First-principles data

Crystal	Space group	Functional	Shear modulus of elasticity [GPa]	Tensile modulus [GPa]	ν	Density [g cm⁻³]	Hydrostatic bulk modulus [GPa]	A^U
Y5Rh2Bi	I4/mcm	r2SCAN meta-GGA	18.4	50.2	0.36	6.89	57.8	0.77